Computed values

W2Mo2Te3S3Se2 in Pm by DFT (LDA) → hole effective mass mh* harmonically averaged over directions 1.123 m_0
tetragonal RbNaCa2P2 in P4mm, No. 99 by MS1 → hole effective mass mh* harmonically averaged over directions 0.929 m_0
tetragonal MgZnO2 in I4_1/amd, No. 141 by DFT-PBEsol (remark: doubtful) → hole effective mass mh* harmonically averaged over directions 0.820 m_0
orthorhombic LiSiNO in Pmmn, No. 59 by DFT (LDA) (remark: doubtful) → hole effective mass mh* harmonically averaged over directions 0.720 m_0
monoclinic MgMn3SeSTe2 in Pm, No. 6 by DFT-r2SCAN (remark: not the ground state) → hole effective mass mh* harmonically averaged over directions 0.319 m_0, largest on-site spin moment 4.508 μ_B
monoclinic scandium(III) selenide in C2/m, No. 12 by r²SCAN+D3(BJ) → hole effective mass mh* harmonically averaged over directions 0.684 m_0
Al2BiSbO8 in Immm by r²SCAN+D4 → hole effective mass mh* harmonically averaged over directions 1.307 m_0
monoclinic Mg2Hg2Te3Se in Cm, No. 8 by DFT-r2SCAN → hole effective mass mh* harmonically averaged over directions 0.281 m_0, maximum phonon frequency at Γ (simulation cell) 286.8 cm⁻¹, alloy formation enthalpy from the Cm parent compounds MgHgSe2 and MgHgTe2 -10.05 meV per atom
B2CSe in I-42d by DFT-PBEsol → hole effective mass mh* harmonically averaged over directions 0.347 m_0, Voigt–Reuss–Hill shear modulus 183.9 GPa, Young's modulus (Voigt–Reuss–Hill average) 421.9 GPa, elastic modulus C11 403.7 GPa, elastic modulus C12 73.06 GPa
cubic Cd4S3O in P-43m, No. 215 by DFT-r2SCAN → hole effective mass mh* harmonically averaged over directions 0.299 m_0, maximum phonon frequency at Γ (simulation cell) 374.0 cm⁻¹, alloy formation enthalpy from the F-43m parent compounds CdS and CdO 41.04 meV per atom
BaBO3 in P1 by mBEEF (remark: doubtful) → hole effective mass mh* harmonically averaged over directions 3.857 m_0
Cd6S5Te in Cm by DFT-PBEsol (remark: doubtful: the gap is so narrow that the bands may be inverted) → hole effective mass mh* harmonically averaged over directions 0.195 m_0
rhombohedral CdIn2SnO6 in R-3, No. 148 by DFT-r2SCAN (remark: doubtful) → hole effective mass mh* harmonically averaged over directions 1.681 m_0
rhombohedral CsInS2 in R-3m, No. 166 by DFT-r2SCAN → hole effective mass mh* harmonically averaged over directions 0.751 m_0
trigonal Pb2Hg2Se3Te in P3m1, No. 156 by TASK → hole effective mass mh* harmonically averaged over directions 0.626 m_0
rhombohedral Mg2CdZn2O5 in R3m, No. 160 by BEEF-vdW → hole effective mass mh* harmonically averaged over directions 0.703 m_0
KRb2Cu3AsP in R3m by DFT-PBEsol → hole effective mass mh* harmonically averaged over directions 1.071 m_0, Voigt–Reuss–Hill shear modulus 8.78 GPa, Young's modulus (Voigt–Reuss–Hill average) 23.64 GPa, maximum phonon frequency at Γ (simulation cell) 362.2 cm⁻¹, alloy formation enthalpy from the R-3m parent compounds KRb2Cu3P2 and KRb2Cu3As2 0.025 meV per atom, Poisson's ratio (Voigt–Reuss–Hill average) 0.346
rhombohedral MgSc2HfO6 in R-3, No. 148 by DFT-PBEsol (remark: doubtful) → hole effective mass mh* harmonically averaged over directions 2.812 m_0
rhombohedral ScAsO3 in R3m, No. 160 by HLE16 → hole effective mass mh* harmonically averaged over directions 2.422 m_0
trigonal YInW2O8 in P-3m1, No. 164 by DFT-PBEsol → hole effective mass mh* harmonically averaged over directions 1.783 m_0, Voigt–Reuss–Hill shear modulus 12.28 GPa, Young's modulus (Voigt–Reuss–Hill average) 32.77 GPa, elastic modulus C11 69.15 GPa, elastic modulus C12 36.73 GPa
monoclinic Zn4S2SeTe in Pm, No. 6 by WC → hole effective mass mh* harmonically averaged over directions 0.295 m_0
BaMg2AsBi in P3m1 by DFT-PBEsol → hole effective mass mh* harmonically averaged over directions 0.172 m_0, Voigt–Reuss–Hill shear modulus 27.33 GPa, Young's modulus (Voigt–Reuss–Hill average) 67.17 GPa, elastic modulus C11 75.70 GPa, elastic modulus C12 24.72 GPa
cubic Ba4O3 in P-43m, No. 215 by DFT-r2SCAN → hole effective mass mh* harmonically averaged over directions 0.497 m_0
monoclinic ZrSn2S5Se in Cm, No. 8 by DFT-r2SCAN (remark: doubtful) → hole effective mass mh* harmonically averaged over directions 0.415 m_0